Calculations on an isolated [100] wire in vacuum, 0.45 nm in diameter, of zirconium nitride (Fm-3m) (modeled as a periodic Zr3N3 cell of 6 atoms) with DFT-r2SCAN yield a broken-bond fraction of the ideal bulk-truncated structure (bulk bonds ≤ 2.75 Å) of 44 % and a share of atoms with fewer nearest neighbours than in the bulk (ideal cut) of 100 %.